Calculated properties

Q: What does PBEsol+DMFT give for Mo2Hf2CN3 (P4/mmm)?
A: The largest paramagnetic-state d-shell local moment at long times is 0.236 μB, the max. d-shell μ_inst is 1.704 μB and the quasiparticle mass enhancement is 1.209.

Q: What does PBEsol+DMFT give for Pt4CrV (Pmmm) (+3% axial strain along [010] at fixed cross-section)?
A: The largest paramagnetic-state d-shell local moment at long times is 3.202 μB and the max. d-shell μ_inst is 3.547 μB.

Task: estimate the PBEsol+DMFT result for Ni3S (Cmcm) ((001) biaxial strain, ε = +1.5%).
Answer: largest paramagnetic-state d-shell local moment at long times 0.226 μB, max. d-shell μ_inst 1.004 μB and quasiparticle mass enhancement 1.844

Q: What does PBEsol+DMFT give for Sn2Rh3Ba (P6/mmm)?
A: The largest paramagnetic-state d-shell local moment at long times is 0.040 μB, the max. d-shell μ_inst is 1.099 μB and the quasiparticle mass enhancement is 1.103.